First-principles data

## the first transition state in the aqueous cleavage of the Y-O bond of Y(OH)2(H2O)-OSi(OH)3 (a cluster model of a silicate of Y) by H2O2 (keeping its O-O bond), 3 further explicit waters, etchant at 1 mol/L, a path on which the metal first binds the new group; at this point: Y-O forms
B3LYP-D4/C-PCM results
interatomic distance r(Y-O) for the bond to the departing group: 2.198 Å
absolute value of the imaginary frequency: 107 cm-1
forming Y–O bond distance: 3.130 Å
angle between the incoming and leaving groups at the reaction center: 88 deg

## low-density a-InGaZnO₄ model with ρ = 4.75 g·cm⁻³, O atom (neighbours Ga at 1.90 Å (which has 4 O), In at 2.10 Å (4 O), In at 2.11 Å (4 O); 2.5 Å from the defect) at an O vacancy holding one H (charge +1; as H on metal; the missing O was bonded to 2 In and 1 Ga; nearest metals Ga at 1.9 Å, In at 2.1 Å, In at 2.5 Å, Ga at 3.3 Å and In at 3.7 Å)
r²SCAN results
remark: such values missed their lab check; a learned potential made the glass
¹⁷O quadrupolar coupling constant C_Q: 5.76 MHz
asymmetry ηQ of the quadrupole coupling tensor: 0.22

## oxygen vacancy (V_O) in a-In₂O₃, 180-atom sample no. 7
HSE06 (relaxed in HSE06) + transition-state theory with r²SCAN prefactors results
remark: a learned potential made the glass; not checked against measurements; corrected for the glass's own relaxation
activation energy of the defect diffusion coefficient, charge +2, 100–400 °C: 1.63 eV
log D0 (base 10, D0 in cm²/s) from the Arrhenius relation D = D0 exp(-Ea/kT), q = +2, 100 to 400 °C: 0.4

## amorphous HfO2 with 6.7 OH per nm², reaction SiH4 → SiH3* + H*, 1.19 nm² cell
r²SCAN+rVV10 results
remark: one patch of a glass that a learned potential made; other bonds change too; the saddle covers only part of the step
Bader partial charge on the reacting Hf atom in the transition-state structure: 2.65 e
Bader partial charge on the reacting O atom in the transition-state structure: -1.51 e
Bader partial charge on the reacting Si atom in the transition-state structure: 2.91 e
Bader partial charge on the reacting H atom in the transition-state structure: -0.63 e

## amorphous Ga-Zn oxide (Ga:Zn = 1:2), Zn atom (neighbours O at 1.84, 1.85 and 1.94 Å; nearest metal Zn at 2.74 Å; 2.49 Å from the defect) at an O vacancy (charge +1; the missing O was bonded to 1 Ga and 2 Zn; nearest metals Zn at 1.7 Å, Ga at 1.9 Å, Zn at 2.5 Å, Zn at 3.4 Å and Zn at 3.4 Å)
HSE06 on r²SCAN geometries results
remark: a learned potential made the glass; this form is never the stable one in HSE06
local s spin magnetization inside the PAW sphere: -0.001 electrons
atomic p spin population (PAW sphere): 0.000 electrons
d-projected spin population within the atomic PAW sphere: 0.003 electrons

## 2-ML-thick Pd film grown pseudomorphically on W(110)
r²SCAN+rVV10 results
remark: the added element's arrangement is assumed
work function φ: 5.30 eV

## gas-phase proton-transfer reaction SiH(CH₃)₃ + HCl → SiCl(CH₃)₃ + H₂
ωB97M-V//ωB97X-D3(BJ) results
remark: this method missed its lab check on activation energies
298 K activation enthalpy for the singlet channel measured from the separated-reactant asymptote: 123.5 kJ/mol

## splitting of chemisorbed SiI₂ into adsorbed SiI and an iodine adatom on Si-terminated CoSi₂(111)
rev-vdW-DF2 results
Si-I bond length in the transition state (breaking bond): 3.31 Å
absolute value of the transition-state imaginary frequency, frozen slab: 15 cm-1
Bader charge on the adsorbate in the transition state (net): -0.14 e
change in forward activation energy on including zero-point energy: -0.01 eV

## gas-phase dissociative ionization e⁻ + Sc(vinyl)Cl2 → Sc(vinyl)Cl⁺ + Cl + 2 e⁻
B2GP-PLYP-D3(BJ)//ωB97X-D3(BJ) results
remark: not checked against measurements
reaction threshold energy from thermochemistry at 0 K: 11.64 eV

## entrance-channel complex of the gas-phase NbF₅ + CH₃OH → Nb(CH₃O)F₄ + HF protolysis, singlet
ωB97X-D3(BJ) results
entropy relative to the separated reactants at 298 K and 1 bar: -145.0 J/(mol K)
Hirshfeld fragment charge (first reactant): -0.23 e

## the gas-phase reaction CH3NHCH2CH2N(CH3)CH3 → CH3N(CH3)CH2CH2NCH2 + H2
PBE0-D3(BJ) results
remark: not checked against measurements
molar reaction enthalpy at 298 K: 114.7 kJ/mol
entropy change of the reaction at 298 K and 1 bar: 118 J/(mol K)

## NiSi (space group Pnma), In on Si's site
r²SCAN results
relaxation volume V_rel calculated with a supercell of 192 lattice sites: 8.9 Å^3
distance from the point-defect atom to the closest nickel atom: 2.47 Å
In defect-atom offset from the site center, Δr: 0.12 Å
Bader charge of the In defect atom: 0.59 e

## W2OsB2 (space group Pnnm), r2SCAN structure, axes c < a < b
HSE results
ρ₀λ product along a (constant mean free path approximation): 21.3 ×10⁻¹⁶ Ω m²
ρ₀λ product along b (constant mean free path approximation): 16.0 ×10⁻¹⁶ Ω m²
product of bulk resistivity and electron mean free path for current along c, with constant mean free path: 11.0 ×10⁻¹⁶ Ω m²
resistivity times electron mean free path (same λ for all states, from the directional mean of the conductivity): 15.0 ×10⁻¹⁶ Ω m²

## dissociative electron capture by gaseous MoF₂(NH₂) to give MoF(NH₂) + F⁻
ωB97M-V//ωB97X-D3(BJ) results
remark: not checked against measurements
reaction threshold energy from thermochemistry at 0 K: 2.19 eV

## bare Si(001)-2×1 surface with one Ge atom buried just below the reaction site, reaction SiH4(g) → SiH3* + H* (dissociative adsorption) at the two atoms of one dimer (bare Si and bare Si), 2.36 nm² cell
r²SCAN+rVV10 results
d(Si–Si) at the TS (bond formed): 2.79 Å
R(H-Si) in the transition-state geometry, new bond: 1.60 Å
transition-state interatomic distance of the Si–H bond broken in the reaction: 1.72 Å
lower bound on the size of the imaginary frequency along the reaction coordinate at the TS: 170 cm-1

## Mo (110), bare, reaction FC6H4NH2 → C6H5FN* + H* (by N-H scission), 1.12 nm² cell, gas at 10 Pa
transition-state theory on r²SCAN+rVV10 results
remark: this method missed its lab check on sticking probabilities
log10 of the net turnover frequency in s⁻¹ at 150 °C, neglecting competing reactions: 4.2
log10 of the net turnover frequency in s⁻¹ at 250 °C, neglecting competing reactions: 4.3
log10 of the net turnover frequency in s⁻¹ at 350 °C, neglecting competing reactions: 4.3
log10 of the net turnover frequency in s⁻¹ at 450 °C, neglecting competing reactions: 4.3